DFT results

The etch step *ZnBr + HBr(g) → *ZnBr-Br + H (on 1 O) (HBr splitting its H-Br bond; once the site has reacted with 1 HBr) on bare a-InGaZnO$_{4}$ (at a site with one Zn that starts bonded to O at 1.95, O at 2.03, O at 2.04 and Br at 2.41 Å, 1.16 nm² cell) was studied in r2SCAN+rVV10 (remark: one patch of a glass that a learned potential made), where its Zn-Br distance at the transition state (a bond that the reaction forms) equals 3.18 Å, its scissile Br–H bond length in the transition structure equals 1.58 angstrom and its lower limit on the imaginary-mode frequency ν$_{i}$ at the saddle point equals 218 cm⁻¹.